Computed values

With r2SCAN, we obtain for NbEuSr2O6 [P21/c] an energy above the hull (EAH) of 0.0 meV per atom, a cohesive energy Ec of 6.11 eV per atom and a volumetric mass density of 5.94 g/cm^3.